Calculated properties

formula & theory & remark & result \\
\hline
isolated Ti adatom on Al(111) at an A step (square microfacet) & transition-state theory on PBEsol with r2SCAN+rVV10's prefactor & the same calculation in r2SCAN+rVV10 missed its lab check on barriers; the adatom is metastable, as it's lower once it enters or rearranges the surface; the prefactor is assumed, and may be tenfold off; only a scale, as the barrier is under 3 kT & rate per path of descending the step by exchange (25 °C) 2.9e+12 s⁻¹; rate per path of descending the step by exchange (100 °C) 2.9e+12 s⁻¹; rate per path of descending the step by exchange (250 °C) 3e+12 s⁻¹; rate per path of descending the step by exchange (400 °C) 3e+12 s⁻¹ \\
isolated Mo adatom on Pd(111) at an A step (square microfacet) & transition-state theory on r2SCAN+rVV10 with PBEsol's prefactor & this method missed its lab check on barriers; the adatom is metastable, as it's lower once it enters or rearranges the surface; functionals disagree on its spin; the slab's magnetism may be an artefact; the prefactor is assumed, and may be tenfold off; only a scale, as the barrier is under 3 kT & rate per path of descending the step by exchange (400 °C) 2.7e+11 s⁻¹ \\
isolated Sb adatom at the B-type step (triangular microfacet) on Ag(111) & transition-state theory on PBEsol with r2SCAN+rVV10's prefactor & the same calculation in r2SCAN+rVV10 missed its lab check on barriers; the prefactor is assumed, and may be tenfold off; only a scale, as the barrier is under 3 kT & rate per path of descending the step by exchange (25 °C) 1.2e+11 s⁻¹; rate per path of descending the step by exchange (100 °C) 2.1e+11 s⁻¹; rate per path of descending the step by exchange (250 °C) 3.9e+11 s⁻¹; rate per path of descending the step by exchange (400 °C) 5.5e+11 s⁻¹ \\